When SOBr2 (space group P21/m) is calculated with SevenNet-l3i5+D3(BJ) (machine-learned potential), the Voigt–Reuss–Hill shear modulus is 5.18 GPa, the Young's modulus E in the Hill approximation is 13.56 GPa and the polycrystalline Poisson's ratio ν (Hill average) is 0.308.
We ran SevenNet-0 (machine-learned potential) on Ca2LiO2Br (space group #166) and found that its Voigt–Reuss–Hill shear modulus is 19.39 GPa, its Young's modulus E in the Hill approximation is 52.52 GPa, its c11 is 103.0 GPa, its c12 is 43.64 GPa, its c13 is 32.93 GPa and its c33 is 116.7 GPa.
When SrSiAsP (space group #24) is calculated with HISS, the directionally averaged hole effective mass (harmonic mean) is 0.353 m_e, the Voigt–Reuss–Hill shear modulus is 24.26 GPa, the Young's modulus E in the Hill approximation is 63.80 GPa, the max. Γ phonon freq. (computed cell) is 506.6 cm^-1, the mixing energy relative to SrSiAs2 and SrSiP2 in the I-42d structure is 6.533 meV/atom and the polycrystalline Poisson's ratio ν (Hill average) is 0.315.
When orthorhombic PdSi (-3% biaxial strain in the (001) plane) is calculated with r²SCAN+SOC, the electronic DOS in a window of about ±0.2 eV centered on the Fermi energy is 0.276 states/eV per atom, the strain-induced change in total energy is 19.53 meV/atom and the direction-averaged in-plane stress σ_ip (positive for tension) is -7.179 GPa.
When Ti2AlC (space group #166) is calculated with PET-OMat-S (machine-learned potential), the softest optical mode frequency at q = 0 (negative if unstable) is 175.2 cm^-1.
We ran HSE06 on CsLiTeBr4Cl2 (space group #5) (remark: doubtful: it includes the strain energy of another functional's geometry) and found that its mixing energy relative to CsLiTeCl6 and CsLiTeBr6 in the P312 structure is -0.301 meV/atom.
We ran optB88-vdW on Ti5Zr (space group #189) and found that its electronic DOS in a window of about ±0.2 eV centered on the Fermi energy is 1.200 states/eV per atom.
When NaCsSeO4 (space group #82) is calculated with HSE06, the ΔH_f is -1.42 eV atom⁻¹.